| crystal | symmetry | functional | bulk modulus B [GPa] | experimental value |
|---|---|---|---|---|
| Cu(C4H4N2)(NO3)2·2H2O | C2/c | r2SCAN+rVV10 | 29 | - |
| AlB2 | P6/mmm | r2SCAN | 194 | bulk modulus 170 GPa |